{"formula": "K3Ba6SbP2O3", "sg": "C2/m, no. 12", "xc": "DFT-HSE06", "effective mass of electrons [m0]": 0.26}
{"formula": "Ir-Cu-Ag compound Ir8CuAg", "sg": "P4/m, no. 83", "xc": "MACE-MPA-0 (machine-learned potential)", "C44 [GPa]": 157.2, "Poisson's ratio (Voigt–Reuss–Hill average)": 0.316, "longitudinal sound speed in the polycrystalline material [km/s]": 5.009, "speed of sound (shear waves, polycrystal) [km/s]": 2.597, "elastic Debye temperature θ_D [K]": 356.4}
{"formula": "Pd5Cu", "sg": "Cmmm", "case": "+1.5% biaxial strain in the (001) plane, other dimensions held", "xc": "PET-OMAD-S (machine-learned potential)", "strain energy E_s [meV/atom]": 7.199, "direction-averaged in-plane stress σ_ip (positive for tension) [GPa]": 5.348}
{"formula": "InAl5P2As4", "sg": "P3m1, no. 156", "case": "(0001)-plane biaxial strain: -0.5%", "xc": "DFT-r2SCAN", "effective mass of electrons [m0]": 0.34}
{"formula": "Co-Pd compound CoPd4", "sg": "I4/m, no. 87", "case": "spin-unpolarized", "xc": "TM", "remark": "doubtful: it includes the strain energy of another functional's geometry", "energy difference ΔE relative to the calculation started from ferromagnetic (FM) order [meV per Co atom]": 752.2}
{"formula": "PdPtNi4B2", "sg": "Amm2", "xc": "WC", "computed band gap E_g [eV]": 0.0}
{"formula": "Co-Au-Cu compound CoAu4Cu3", "sg": "P3m1, no. 156", "xc": "PET-OMat-S (machine-learned potential)", "lowest ω_opt(Γ) (< 0 if imaginary) [cm⁻¹]": 19.58}
{"formula": "Mo-Co compound MoCo5", "sg": "Cmmm, no. 65", "case": "in the FeCo5 lattice", "xc": "DFT-PBEsol", "net magnetization [μB per atom]": 0.6}
{"formula": "Hf2Zr6ON", "sg": "Fm-3m", "xc": "DFT-HSE06", "computed band gap E_g [eV]": 0.0}
{"formula": "ordered Pt3In0.5Al0.25Ga0.25", "sg": "I4/mmm, no. 139", "xc": "SevenNet-l3i5 (machine-learned potential)", "K_0 [GPa]": 212}
{"formula": "Mg4HgPbSe4Te2", "sg": "Cm, no. 8", "xc": "DFT-PBEsol", "average volume per atom [Å^3/atom]": 30}
{"formula": "SrFe2O6", "sg": "P-31m", "xc": "DFT (LDA)", "remark": "not the ground state", "net magnetization [μB per atom]": 0.7}
{"formula": "CuPN2", "sg": "I-42d, no. 122", "xc": "PET-OMAD-S (machine-learned potential)", "isotropic shear modulus μ (Hill approximation) [GPa]": 97.52, "Young's modulus (Voigt–Reuss–Hill average) [GPa]": 254.7, "C11 [GPa]": 299.8, "C12 [GPa]": 165.7, "C13 [GPa]": 175.2, "C33 [GPa]": 338.9}
{"formula": "Sr2PtCoSi2 (strontium platinum cobalt silicide)", "sg": "P-4m2, no. 115", "xc": "DFT (LDA)", "D(E) averaged from about 0.2 eV below to about 0.2 eV above E_F [states/eV per atom]": 0.500}
{"formula": "V-Cr compound V3Cr5", "sg": "P4/mmm, no. 123", "case": "(110)-plane biaxial strain: +1%", "xc": "rMS-RPBEl", "D(E) averaged from about 0.2 eV below to about 0.2 eV above E_F [states/eV per atom]": 0.619}
{"formula": "ordered VPtSe3.5Te0.5", "sg": "P3m1, no. 156", "case": "spin-unpolarized", "xc": "r2SCAN+D3(BJ)", "average volume per atom [Å^3/atom]": 22}